{"formula": "gaseous Ni(OAc)2", "case": "name: bis(acetato)nickel", "xc": "binary-encounter-Bethe (BEB) theory on G0W0 levels//ωB97X-D3(BJ)", "remark": "not checked against measurements; a ground state's spin is unsure", "electron-impact total ionization cross section (TICS) at 12 eV [Å²]": 0.226, "electron-impact total ionization cross section (TICS) at 15 eV [Å²]": 1.41, "electron-impact total ionization cross section (TICS) at 20 eV [Å²]": 4.65, "electron-impact total ionization cross section (TICS) at 30 eV [Å²]": 10.1, "electron-impact total ionization cross section (TICS) at 50 eV [Å²]": 15.6, "electron-impact total ionization cross section (TICS) at 70 eV [Å²]": 17.6}
{"formula": "OH-terminated α-cristobalite SiO2(101) with 4.9 single Si-OH groups per nm²", "case": "band of the O-H stretch of hydrogen-bonded OH2 bonded to La (one mode per cell) at the reacting site after the step La-O-H* + Hf(NMe2)4 → La-O-Hf(NMe2)3* + HNMe2 (earlier: LaCp3 binds at O-H and loses Cp as CpH, then H2O replaces the grafted group's Cp with OH, releasing CpH (twice)), computational cell 1.6 nm² in area", "xc": "r2SCAN+rVV10", "remark": "other bonds also changed, which the equation doesn't show; the product may have lower forms", "average length of the bonds undergoing the stretching vibration [angstrom]": 0.995, "Cartesian harmonic force constant k coupling the two atoms along their bond [eV/Å²]": 35.7, "hydrogen-bonded H···O separation [angstrom]": 1.72}
{"formula": "antipolar orthorhombic (Pbca) ZrO2 with Sr on 3.12% of the cation sites and W on 3.12% of the cation sites", "case": "stress-free, one quasi-random Zr30SrWO64 cell", "xc": "r²SCAN", "remark": "not checked against measurements", "energy referenced to the polar Pca21 structure [meV per formula unit]": -10.7}
{"formula": "van der Waals heterobilayer of MgCl2 on PtSe2, antiparallel, with an interlayer shift halfway between AbC AcB and AbC BaC stacking", "case": "site letters run upward, cations lowercase and anions uppercase, layers constrained to equal in-plane lattice constants", "xc": "HSE06-D3(BJ) on r2SCAN+rVV10 geometries", "remark": "not checked against measurements; sensitive to the layer spacing, which this method didn't relax", "total energy relative to the AbC AcB stacking [meV per unit cell]": 17.92}
{"formula": "α-alumina", "sg": "#167", "case": "silicon–chlorine defect pair (SiAl–ClO), charge +1, spin 1/2, about C1 symmetry, nucleus: Cl with 3 Al at 2.12 to 2.23 Å and 1 Si at 2.38 Å, part of the defect, 2.38 Å from the atom with the most spin", "xc": "DD-PBE0 on HSE06 geometries", "remark": "this charge is never the stable one; the isotropic part lacks core polarization", "isotropic hyperfine parameter A_iso of chlorine-35 [MHz]": 74.2, "b(³⁵Cl) (with A∥ = a + 2b) [MHz]": 10.9}
{"formula": "one F atom on free-standing graphene with a divacancy whose 4 rim atoms are replaced by O", "xc": "transition-state theory on RPBE-D3(0) on r2SCAN+rVV10 geometries", "remark": "not checked against measurements; the atom probably desorbs more easily than it passes; rough, by a factor of ten or more; no tunnelling", "log_10[k(25 °C)/s⁻¹] for crossing the sheet-penetration barrier from the site where it lands": -60.6, "log_10[k(400 °C)/s⁻¹] for crossing the sheet-penetration barrier from the site where it lands": -19.7}
{"formula": "Sn solute at the hcp Ru Σ7 (0001) twist grain boundary", "case": "one impurity atom per 1.33 nm²", "xc": "r²SCAN", "remark": "this method missed its lab check", "lowest segregation energy, referenced to a substitutional site in bulk Ru (negative values favour segregation) [eV]": -0.76}
{"formula": "ordered Hf0.5Zr0.5O2", "sg": "#7", "case": "yttrium–strontium defect pair (YHf–SrHf), polar orthorhombic phase, Hf and Zr in alternate (001) planes, charge 0, spin 1/2, about C1 symmetry, nucleus: Sr with 8 O at 2.34 to 2.86 Å, part of the defect, 2.45 Å from the atom with the most spin", "xc": "r2SCAN on HSE06 geometries", "remark": "a lower, rearranged state exists", "⁸⁷Sr quadrupolar coupling constant C_Q [MHz]": -85.9, "N↑ − N↓ in the atom's Voronoi cell [electrons]": 0.000}
{"formula": "fluorinated MgO(111), with 13.1 bridging F per nm², after adsorbing 8.7 HF per nm²", "case": "removal of one surface atom as MgF2(g), 0.92 nm² cell", "xc": "RPBE//r2SCAN+rVV10", "remark": "not checked against measurements; a rebuilt layer, which a real surface needn't reach; an upper bound", "energy cost of removal at the easiest site found, with any ligands abstracted from the surface [eV]": 3.84}
{"formula": "reactant complex of the gas-phase silylation ScCp2Cl + Si2H6 → Sc(SiH3)Cp2 + SiH3Cl", "case": "in the singlet electronic state", "xc": "ωB97X-D3(BJ)", "Sc–Cl distance (bond broken in the reaction) [angstrom]": 2.41, "MBO of the Sc–Cl bond that breaks in the reaction": 0.87, "internuclear distance R(Si-Si) of the bond that undergoes scission [angstrom]": 2.33, "Mayer bond order of the silicon–silicon bond that breaks during the reaction": 0.93, "distance between the Sc and Si atoms that become bonded in the reaction [angstrom]": 3.32, "Sc-Si MBO (bond formed on reaction)": 0.15}
{"formula": "clean Al(111)", "case": "ordered monolayer of the thiol C4H10S (R-SH → RS* + ½ H2, R = butyl), grafting density 3.63 molecules/nm², 1 per simulation cell", "xc": "r2SCAN+rVV10 on rev-vdW-DF2 geometries", "remark": "not checked against measurements; a thicker slab binds a little more weakly", "SAM formation energy per molecule vs the unfunctionalized surface and gas-phase precursor (negative if exothermic) [eV]": -1.48}
{"formula": "IrO2 (iridium oxide)", "sg": "#136", "case": "cleavage along the (100) plane, rutile form, two oxygen-terminated surfaces, layer spacing at the cut 0.53 Å before cleavage", "xc": "r²SCAN", "remark": "r2SCAN probably overstates the clean faces' magnetism", "cohesive stress at a rigid separation of 0.15 Å [GPa]": 25.5, "cohesive stress at a rigid separation of 0.3 Å [GPa]": 38.5, "cohesive stress at a rigid separation of 0.45 Å [GPa]": 42.9, "cohesive stress at a rigid separation of 0.6 Å [GPa]": 41.8, "cohesive stress at a rigid separation of 0.8 Å [GPa]": 35.8, "cohesive stress at a rigid separation of 1.05 Å [GPa]": 26.3}